{"formula": "gadolinium–silicon co-doped tetragonal HfO2 (P42/nmc), on 6.25% and 3.12% of cation sites respectively, with 1.56% of O sites vacant as compensation", "case": "stress-free, one quasi-random Hf29Gd2SiO63 cell", "xc": "r2SCAN+rVV10", "remark": "the tetragonal cell is distorted, and is tetragonal only on average; the atoms moved further after the cell was relaxed, which leaves some stress", "effective coordination number of Gd": 7.9, "mean bond length of Gd [Å]": 2.352, "effective coordination number of Hf": 6.6, "mean bond length of Hf [Å]": 2.129, "effective coordination number of Si": 4.0, "mean bond length of Si [Å]": 1.661}
{"formula": "polar orthorhombic (Pca2_1) Hf0.5Zr0.5O2, Gd on 6.25% of cation sites, Si on 3.12% of cation sites, compensating O vacancies on 1.56% of O sites", "case": "stress-free, one quasi-random Zr15Hf14Gd2SiO63 cell", "xc": "r2SCAN+rVV10", "effective coordination number of Gd": 6.7, "mean bond length of Gd [Å]": 2.292, "effective coordination number of Hf": 6.5, "mean bond length of Hf [Å]": 2.125, "effective coordination number of Zr": 6.5, "mean bond length of Zr [Å]": 2.140}
{"formula": "monoclinic (P21/c) HfO2 with Gd on 12.5% and Si on 6.25% of cation sites and compensating vacancies on 3.12% of O sites", "case": "stress-free, one quasi-random Hf26Gd4Si2O62 cell", "xc": "r2SCAN+rVV10", "effective coordination number of Gd": 6.6, "mean bond length of Gd [Å]": 2.294, "effective coordination number of Hf": 6.3, "mean bond length of Hf [Å]": 2.113, "effective coordination number of Si": 4.0, "mean bond length of Si [Å]": 1.656}
{"formula": "Gd-doped tetragonal (P42/nmc) HfO2 with Gd on 12.5% of cation sites and compensating vacancies on 3.12% of O sites", "case": "clamped to the polar phase's (001) plane at -2% biaxial strain, in its own lowest orientation, one quasi-random Hf28Gd4O62 cell", "xc": "r2SCAN+rVV10", "remark": "the tetragonal cell is distorted, and is tetragonal only on average", "effective coordination number of Gd": 7.7, "mean bond length of Gd [Å]": 2.350, "effective coordination number of Hf": 6.6, "mean bond length of Hf [Å]": 2.122, "effective coordination number of O": 3.4, "mean bond length of O [Å]": 2.142}
{"formula": "antipolar Pbca-Hf0.5Zr0.5O2 with 6.25% of the host cations replaced by gadolinium and 1.56% of the oxygen sites left vacant to compensate", "case": "clamped to the polar phase's (001) plane at -3% biaxial strain, in its own lowest orientation, one quasi-random Hf15Zr15Gd2O63 cell", "xc": "r2SCAN+rVV10", "effective coordination number of Gd": 6.4, "mean bond length of Gd [Å]": 2.284, "effective coordination number of Hf": 6.8, "mean bond length of Hf [Å]": 2.126, "effective coordination number of Zr": 6.7, "mean bond length of Zr [Å]": 2.139}
{"formula": "monoclinic (P21/c) Hf0.5Zr0.5O2 with Gd on 6.25% and Ti on 3.12% of cation sites and compensating vacancies on 1.56% of O sites", "case": "stress-free, one quasi-random Zr15Hf14Gd2TiO63 cell", "xc": "r2SCAN+rVV10", "effective coordination number of Gd": 6.7, "mean bond length of Gd [Å]": 2.287, "effective coordination number of Hf": 6.6, "mean bond length of Hf [Å]": 2.126, "effective coordination number of Zr": 6.6, "mean bond length of Zr [Å]": 2.139}
{"formula": "polar o-Hf0.5Zr0.5O2 with 12.5% of the cations replaced by Gd and 3.12% of the O sites left vacant as compensation", "case": "(001) film at 0% biaxial strain, one quasi-random Hf14Zr14Gd4O62 cell", "xc": "r2SCAN+rVV10", "effective coordination number of Gd": 6.8, "mean bond length of Gd [Å]": 2.320, "effective coordination number of Hf": 6.5, "mean bond length of Hf [Å]": 2.122, "effective coordination number of Zr": 6.6, "mean bond length of Zr [Å]": 2.144}
{"formula": "antipolar orthorhombic (Pbca) Hf0.5Zr0.5O2 with Gd on 12.5% of the cation sites, Ge on 6.25% of the cation sites and compensating vacancies on 3.12% of the O sites", "case": "stress-free, one quasi-random Hf13Zr13Gd4Ge2O62 cell", "xc": "r2SCAN+rVV10", "effective coordination number of Gd": 6.8, "mean bond length of Gd [Å]": 2.311, "effective coordination number of Hf": 6.6, "mean bond length of Hf [Å]": 2.128, "effective coordination number of Zr": 6.3, "mean bond length of Zr [Å]": 2.133}